Simulation summary

monoclinic SbSc5Se5 (C2/m), (010) facet | r2SCAN meta-GGA | surface energy γ: 0.41 J m⁻²
tetragonal O5SiV2 (I4_1/amd), (102) facet | r2SCAN meta-GGA (remark: may be polar) | surface energy γ: 1.65 J m⁻²
Sm3TiSb5 (P63/mcm), (11-21) surface | DFT (PBEsol) | surface energy γ: 0.89 J m⁻²
orthorhombic Al2B2Fe3 (Cmmm), (101) facet | r2SCAN meta-GGA | surface energy γ: 1.93 J m⁻²
CaBr4 (P-1), (111) surface | r2SCAN meta-GGA | surface energy γ: 0.12 J m⁻²
rhombohedral AsBi2Se (R-3m), (01-12) facet | r2SCAN+rVV10 | surface energy γ: 0.29 J m⁻²
monoclinic CaTe4Y2 (C2/m), (31-1) facet | r2SCAN meta-GGA | surface energy γ: 0.37 J m⁻²
LaBiTe (Pnma), (210) surface | r2SCAN+rVV10 | surface energy γ: 0.78 J m⁻²
monoclinic C2TaTi2 (C2/c), (10-1) facet | r2SCAN meta-GGA | surface energy γ: 2.13 J m⁻²
monoclinic KPb2Pd2 (C2/m), (40-1) facet | r2SCAN meta-GGA | surface energy γ: 0.46 J m⁻²
rhombohedral CDy2O (R-3m), (10-14) facet | r2SCAN meta-GGA | surface energy γ: 1.09 J m⁻²
rhombohedral CaGe7Rh3 (R-3c), (02-21) facet | r2SCAN+rVV10 | surface energy γ: 1.41 J m⁻²